Calculated properties

Calculations on AgLaCaSe$_{3}$ (space group P2$_{1}$/m) with DFT (LDA) yield a computed widest DOS gap near the Fermi level E$_{F}$ of 0.618 eV and a computed HOMO-LUMO gap of 0.618 eV. In experiments on undoped ZnSe0.5Te0.5 (alloy, F-43m), the band gap is 2.3 eV. With DFT-HSE06, we obtain for antimony at the selenium position (site 2 of 2) in ordered ZnSe$_{0.5}$Te$_{0.5}$ (space group Pmm2) (1-in-6 replacement) a computed widest DOS gap near the Fermi level E$_{F}$ of 1.319 eV and a computed HOMO-LUMO gap of 0.000 eV. Calculations on silver at the sodium position in GaBaNaF$_{6}$ (space group P312) (1-in-6 replacement) with GW (G0W0 from r2SCAN) yield a computed widest DOS gap near the Fermi level E$_{F}$ of 7.311 eV and a computed HOMO-LUMO gap of 7.311 eV. Experimentally, TiNiO3 (R-3) has an ordered moment of 2.25 μB (ilmenite, for Ni). Calculations on ilmenite TiNiO$_{3}$ (space group R$\bar{3}$) with DFT-HSE06 (remark: not the ground state) yield a computed widest DOS gap near the Fermi level E$_{F}$ of 4.081 eV, a computed HOMO-LUMO gap of 4.081 eV and a largest on-site spin moment of 1.740 μB.